| crystal | method | remark | activation barrier from the separately adsorbed reactants [eV] |
|---|---|---|---|
| C₂H₄* + O* → CH₂CH* + OH* on Rh(100) | rev-vdW-DF2 | this method missed its lab check | 1.07 |